Calculated properties

EuPtH₆ (space group R3̄m) by DFT-r2SCAN => ρλ along the worst axis 564 ×10⁻¹⁶ Ω m², transport spin polarisation 100 %
BaPtGa3 (space group Cmcm) by DFT-r2SCAN => ρλ along the worst axis 29.7 ×10⁻¹⁶ Ω m²
Hf₃B₂Bi (space group P6₃/mmc) by DFT-r2SCAN => ρλ along the worst axis 32.3 ×10⁻¹⁶ Ω m²
Ni₂VGa (space group P4/mmm) by DFT-r2SCAN => ρλ along the worst axis 13.2 ×10⁻¹⁶ Ω m², transport spin polarisation 47 %
La₂CrC₂ (space group P4₂/mnm) by DFT-r2SCAN => ρλ along the worst axis 145 ×10⁻¹⁶ Ω m², transport spin polarisation -47 %
Sc4GeSiN2 (space group P-6m2) by DFT-r2SCAN => ρλ along the worst axis 95.6 ×10⁻¹⁶ Ω m²
Pd₉SnBi₂ (space group P4/mmm) by DFT-r2SCAN => ρλ along the worst axis 24.2 ×10⁻¹⁶ Ω m²
YCu₄Ge₂ (space group Cmmm) by DFT-r2SCAN => ρλ along the worst axis 14.3 ×10⁻¹⁶ Ω m²
Sc5Ir4Pd (space group P4/mmm) by DFT-r2SCAN => ρλ along the worst axis 33.7 ×10⁻¹⁶ Ω m²
Pd₂IrSe₂ (space group Ibam) by DFT-r2SCAN => ρλ along the worst axis 25.3 ×10⁻¹⁶ Ω m²
ZrNb (space group P4/nmm) by DFT-r2SCAN => ρλ along the worst axis 10.5 ×10⁻¹⁶ Ω m²
Mg₄MnB₁₀ (space group P6/mmm) by DFT-r2SCAN => ρλ along the worst axis 71.3 ×10⁻¹⁶ Ω m²